With MACE-MPA-0 (machine-learned potential), we obtain for Pd₄Ag₃Ga (I4/mmm, No. 139) a lowest zone-centre optic mode frequency (negative when imaginary) of 81.23 cm-1.